Calculated properties

Task: estimate the HSE06 result for the neutral carbon vacancy (next to 3 Hf and 3 Ta) in triclinic C7Hf5Ta2 (No. 2) (28-atom cell, chemical potentials of the pure elements) (remark: doubtful: it includes the strain energy of another functional's geometry).
Answer: formation energy 1.29 eV

Task: estimate the r2SCAN result for neutral yttrium on the scandium site in monoclinic Sc4Y (No. 12) (30-site supercell, μ_Y at the Y-rich limit).
Answer: formation energy 0.17 eV

Task: estimate the PBEsol result for Cd substituting for Al in β1-Cu3Al (Fm-3m) (12.5% Cd).
Answer: electronic density of states near the Fermi level (within about 0.4 eV) 0.272 states/eV per atom

Q: What does HSE06 give for triclinic Au2LaNi2Y2 (No. 2)?
A: The calculated bandgap is 0.00 eV.

Task: estimate the HSE06 result for Ti3SnC (Pm-3m).
Answer: average volume per atom 14.9 Å³ per atom

Q: What does r2SCAN give for phosphorus at the sulfur position (next to 4 Cd) in tetragonal Cd3HgS4 (No. 115) (site fraction 1/16)?
A: The ΔE_sub is 2.55 eV.

Task: estimate the SevenNet-l3i5 (machine-learned potential) result for tetragonal S2SeTeZn4 (No. 82).
Answer: ΔHf -0.68 eV/atom

Q: What does r2SCAN+rVV10 give for Pt substituting for Te (next to 3 As) in Ge2As2Te5 (P-3m1) (20% Pt)?
A: The calculated highest occupied to lowest unoccupied eigenvalue gap is 0.000 eV.

Q: What does r2SCAN give for the hexagonal IrLa (10-10) surface (No. 194) (film thickness 15.4 Å)?
A: The WF is 2.06 eV.

Q: What does PET-OMat-S (machine-learned potential) give for neutral lead on the lithium site in CsCl-type LiPb (32-site supercell, μ_Pb at the Pb-rich limit)?
A: The formation energy is 0.70 eV.

Q: What does EAM (force field) give for orthorhombic AgCu5 (No. 38)?
A: The bulk modulus K is 134 GPa.

Q: What does LDA give for Mg4Bi3 (I-43d)?
A: The electronic density of states near the Fermi level (within about 0.4 eV) is 0.498 states/eV per atom.